DFT results

[DFT-r2SCAN] low-density amorphous InGaZnO4 (5.53 g/cm³), In atom (with a share of the trapped electrons; neighbours O at 2.14, 2.23 and 2.25 Å; nearest metal Zn at 2.67 Å; 2.87 Å from the defect) at an O vacancy holding one H (charge -1; as H on metal; the missing O was bonded to 1 In, 1 Ga and 1 Zn; nearest metals Zn at 1.8 Å, In at 2.4 Å, Ga at 2.8 Å, In at 2.9 Å and Zn at 3.0 Å) (remark: not checked against measurements; a learned potential made the glass; metals trap two of the electrons, and in HSE06 such forms are almost never as stable as charge +1; includes a lasting rearrangement of the glass; without the cell's charged background, about 0.2 eV higher per unit of positive charge; with the core hole its sign may differ): In 1s binding energy shift in the initial-state approximation, relative to the In mean in the pristine film = -0.08 eV, defect-induced initial-state shift in the In 1s binding energy of the same atom = -0.33 eV
[DFT-r2SCAN] a-In–Ga–Zn–O with cation ratio In:Ga:Zn = 2:1:1, In atom (bonded to 4 O; to 5 O without the defect; 2.49 Å from the defect) at an O vacancy (charge +2; the missing O was bonded to 1 In and 2 Ga; nearest metals Ga at 2.3 Å, In at 2.5 Å, Ga at 2.6 Å, In at 3.1 Å and In at 3.6 Å) (remark: not checked against measurements; a learned potential made the glass; without the cell's charged background, about 0.2 eV higher per unit of positive charge; with the core hole its sign may differ): In 1s binding energy shift in the initial-state approximation, relative to the In mean in the pristine film = 0.26 eV, defect-induced initial-state shift in the In 1s binding energy of the same atom = -0.04 eV
[DFT-r2SCAN] amorphous-phase In2O3, In atom (bonded to 6 O; 3.91 Å from the defect) at an O vacancy (charge +2; the missing O was bonded to 3 In; nearest metals In at 2.1 Å, In at 2.1 Å, In at 2.3 Å, In at 3.5 Å and In at 3.6 Å) (remark: not checked against measurements; a learned potential made the glass; includes a lasting rearrangement of the glass; without the cell's charged background, about 0.2 eV higher per unit of positive charge; with the core hole its sign may differ): In 1s binding energy shift in the initial-state approximation, relative to the In mean in the pristine film = -0.04 eV, defect-induced initial-state shift in the In 1s binding energy of the same atom = -0.09 eV
[DFT-r2SCAN] indium gallium oxide (amorphous, 1 In per 1 Ga), In atom (bonded to 5 O; to 6 O without the defect; 3.89 Å from the defect) at an O vacancy (charge 0; the missing O was bonded to 4 In; nearest metals In at 1.7 Å, In at 2.1 Å, In at 2.5 Å, In at 2.6 Å and Ga at 3.8 Å) (remark: not checked against measurements; a learned potential made the glass; includes a lasting rearrangement of the glass; with the core hole its sign may differ): In 1s binding energy shift in the initial-state approximation, relative to the In mean in the pristine film = 0.07 eV, defect-induced initial-state shift in the In 1s binding energy of the same atom = -0.30 eV